{"compound": "Cu₂Rh", "space_group": "P3̄m1, trigonal", "method": "r2SCAN", "calculated band gap [eV]": 0.00}